OFR2 run on Ge3P4 [P-43m, cubic] finished: ΔHf = 0.0 eV atom⁻¹
HSE06 run on ZrSi4C5 [P3m1] (remark: doubtful: it includes the strain energy of another functional's geometry) finished: ΔHf = -0.1 eV atom⁻¹
PBEsol run on Ti4WCo [Cmmm, orthorhombic] finished: ΔHf = -0.1 eV atom⁻¹
HSE06 run on Ag8In3Au [R3m] finished: ΔHf = 0.0 eV atom⁻¹
SOGGA run on La2MnFe3As4 [P-4m2, tetragonal] (remark: not the ground state; doubtful: it includes the strain energy of another functional's geometry) finished: ΔHf = -0.6 eV atom⁻¹
PBEsol run on Ga3Al2P2Sb3 [I-4m2, tetragonal] finished: ΔHf = -0.2 eV atom⁻¹
SOGGA run on Cd4Mg4Se7Te [Pmm2, orthorhombic] (remark: doubtful: it includes the strain energy of another functional's geometry) finished: ΔHf = -0.8 eV atom⁻¹
r2SCAN run on Sc2BiSbO8 [Cmmm] finished: ΔHf = -2.4 eV atom⁻¹
BLYP run on SrNiPt3S5O3 [Cm, monoclinic] (remark: doubtful: it includes the strain energy of another functional's geometry) finished: ΔHf = -0.7 eV atom⁻¹
PBEsol run on ZrPt2In [P4_2/mmc, tetragonal] finished: ΔHf = -0.7 eV atom⁻¹
r2SCAN run on YAu2InAl [P4/nmm, tetragonal] finished: ΔHf = -0.6 eV atom⁻¹
LDA run on Rh4AuMg3 [I4/mmm, tetragonal] (remark: doubtful: it includes the strain energy of another functional's geometry) finished: ΔHf = -0.3 eV atom⁻¹
r2SCAN run on Cs2CeI6 [P-3m1, trigonal] finished: ΔHf = -1.7 eV atom⁻¹
r2SCAN run on Hf3Pd5 [P4/mmm, tetragonal] finished: ΔHf = -0.8 eV atom⁻¹
OFR2 run on In5AlN4P2 [P3m1] (remark: doubtful: it includes the strain energy of another functional's geometry) finished: ΔHf = -0.2 eV atom⁻¹
HSE06 run on TiZrAl4 [F-43m] (remark: doubtful: it includes the strain energy of another functional's geometry) finished: ΔHf = -0.5 eV atom⁻¹
r²SCAN+rVV10 run on Pb4SiC5 [R3m, rhombohedral] finished: ΔHf = 1.6 eV atom⁻¹
r²SCAN+SOC run on Au3Cu3Ga2 [Pmmm, orthorhombic] finished: ΔHf = -0.1 eV atom⁻¹
SevenNet-l3i5 (machine-learned potential) run on Ca2GeS3 [C2/c, monoclinic] finished: ΔHf = -1.5 eV atom⁻¹
r2SCAN run on RbGdTe2 [R-3m, rhombohedral] finished: ΔHf = -1.6 eV atom⁻¹
r2SCAN run on SrZn2Au2Al2 [R-3m, rhombohedral] finished: ΔHf = -0.4 eV atom⁻¹
SCAN run on AgCu6Ge [P-6m2, hexagonal] (remark: doubtful: it includes the strain energy of another functional's geometry) finished: ΔHf = 0.0 eV atom⁻¹
SOGGA run on Ta4O5 [I4/m] (remark: doubtful: it includes the strain energy of another functional's geometry) finished: ΔHf = -1.8 eV atom⁻¹
PBEsol run on PuZn2 [P6/mmm] finished: ΔHf = -0.3 eV atom⁻¹
HSE06 run on V6PtAl [Pm-3, cubic] (remark: doubtful: it includes the strain energy of another functional's geometry) finished: ΔHf = -0.4 eV atom⁻¹
rev-vdW-DF2 run on LiBiO2 [P21/m] finished: ΔHf = -1.6 eV atom⁻¹
PBEsol run on Ba8Cu3Ag3Zn2 [P1, triclinic] finished: ΔHf = -0.1 eV atom⁻¹
r²SCAN+D3(BJ) run on HfTeSe4 [C2/m, monoclinic] finished: ΔHf = -0.8 eV atom⁻¹
PET-MAD-S 1.6 (machine-learned potential) run on Ga2Al4P3Sb3 [P-4m2, tetragonal], P-4m2 ordered phase, 44% dissimilar pairs finished: ΔHf = -0.4 eV atom⁻¹
PBEsol+D3(BJ) run on fluorite-type GeO2 finished: ΔHf = -1.2 eV atom⁻¹ [experiment: GeO2 (phase not stated): formation enthalpy = -538 kJ/mol (298 K)]
RPA@PBEsol run on HfMoN2 [P4/mmm] (remark: doubtful: it includes the strain energy of another functional's geometry) finished: ΔHf = -0.9 eV atom⁻¹
BEEF-vdW run on K4AuI2Cl [Imma] (remark: doubtful: it includes the strain energy of another functional's geometry) finished: ΔHf = -1.5 eV atom⁻¹